First-principles data

Task: estimate the r2SCAN+rVV10 result for CdPbS$_2$ (R$\bar{3}$m).
Answer: volume 23.0 Å³/atom

Task: estimate the r2SCAN meta-GGA result for TiV2ZnC2 (P-6m2).
Answer: volume 11.4 Å³/atom

Task: estimate the r2SCAN meta-GGA result for Lu$_4$CaNaRbO$_8$ (P2$_1$/m).
Answer: volume 15.8 Å³/atom

Q: What does r2SCAN+rVV10 give for BaNd5Te8 (I-4)?
A: The volume is 31.9 Å³/atom.

Q: What does r2SCAN meta-GGA give for Ga$_2$CoLa$_3$ (P4/mmm)?
A: The volume is 25.7 Å³/atom.

Task: estimate the HSE06 hybrid DFT result for SnSr$_2$Ba$_2$Te$_5$ (C2).
Answer: volume 39.5 Å³/atom

Q: What does r2SCAN+rVV10 give for Al$_{16}$Na$_3$Ge$_2$ (Cmmm)?
A: The volume is 18.2 Å³/atom.

Q: What does r2SCAN+rVV10 give for Cs2S4O13 (P-1)?
A: The volume is 16.2 Å³/atom.